{"compound": "OH-terminated amorphous SiO2 (4.1 OH nm⁻²)", "system": "bis(1-dimethylamino-2-propoxo)nickel adsorbed, 1.45 nm² cell, gas at 10 Pa", "method": "transition-state theory on optB88-vdW//r2SCAN+rVV10", "remark": "not checked against measurements; one patch of a glass that a learned potential made; the slab has a lower form", "log10 of the equilibrium fractional coverage by the intact molecule at 250 °C, ignoring reactions": 0.0}
{"compound": "pristine TiN(100)", "system": "MoCl5 adsorbed on a full inhibitor layer of pentanenitrile (bound by BuCN → C5H8N* + ½ H2; 2.8 per nm²), 1.78 nm² cell, gas at 10 Pa", "method": "transition-state theory on optB88-vdW//r2SCAN+rVV10", "remark": "not checked against measurements; with estimated vibrations", "log10 of the equilibrium fractional coverage by the intact molecule at 400 °C, ignoring reactions": 0.0}
{"compound": "clean Cu(111)", "system": "TiI4 adsorbed, 0.88 nm² cell, gas at 10 Pa", "method": "transition-state theory on r2SCAN+rVV10", "log10 of the equilibrium fractional coverage by the intact molecule at 250 °C, ignoring reactions": 0.0}
{"compound": "amorphous HfO2 with 6.7 OH per nm²", "system": "octylphosphonic acid adsorbed, 2.39 nm² cell, gas at 10 Pa", "method": "transition-state theory on rev-vdW-DF2//r2SCAN+rVV10", "remark": "not checked against measurements; one patch of a glass that a learned potential made", "log10 of the equilibrium fractional coverage by the intact molecule at 250 °C, ignoring reactions": 0.0}
{"compound": "clean W(110)", "system": "tetrakis(dimethylamido)hafnium adsorbed on a full inhibitor layer of FC6H4NH2 (bound by FC6H4NH2 → C6H5NF* + ½ H2; 2.7 per nm²), less one molecule per cell,, 1.48 nm² cell, gas at 10 Pa", "method": "transition-state theory on optB88-vdW//r2SCAN+rVV10", "remark": "not checked against measurements; with estimated vibrations", "log10 of the equilibrium fractional coverage by the intact molecule at 250 °C, ignoring reactions": -7.3}
{"compound": "bare Ru(10-10)", "system": "MoO2Cl2 adsorbed on a full inhibitor layer of (dimethylamino)trimethylsilane (bound by SiMe3(NMe2) → SiC5H14N* + ½ H2; 2.2 per nm²), less one molecule per cell,, 0.92 nm² cell, gas at 10 Pa", "method": "transition-state theory on r2SCAN+rVV10", "remark": "not checked against measurements; r2SCAN+rVV10's magnetism here may be an artefact; with estimated vibrations", "log10 of the equilibrium fractional coverage by the intact molecule at 400 °C, ignoring reactions": 0.0}
{"compound": "wurtzite CoO(0001) with 5.7 bridging OH per nm² (a model of native cobalt oxide)", "system": "H2O adsorbed on a full inhibitor layer of (dimethylamino)trimethylsilane (bound by SiMe3(NMe2) + H* → SiC3H9* + C2H7N; 2.8 per nm²), 1.40 nm² cell, gas at 10 Pa", "method": "transition-state theory on rev-vdW-DF2//r2SCAN+rVV10", "remark": "r2SCAN+rVV10 missed its lab check on layers' densities and losses; includes a rearrangement of the surface; this method nearly closes the oxide's gap", "log10 of the equilibrium fractional coverage by the intact molecule at 250 °C, ignoring reactions": -8.8}
{"compound": "bare Mo(110)", "system": "dicarbonyl(methylcyclopentadienyl)(nitrosyl)molybdenum adsorbed on a full inhibitor layer of aniline (bound by aniline → C6H6N* + ½ H2; 2.6 per nm²), 1.54 nm² cell, gas at 10 Pa", "method": "transition-state theory on optB88-vdW//r2SCAN+rVV10", "remark": "not checked against measurements; with estimated vibrations", "log10 of the equilibrium fractional coverage by the intact molecule at 250 °C, ignoring reactions": -6.7}